Simulation summary

Calculations on Si: the Si(001) surface with 2 Ge, 1 Sb and 1 Si added, structure 9fc887 with r2SCAN yield an energy referenced to the starting point of -1.74 eV.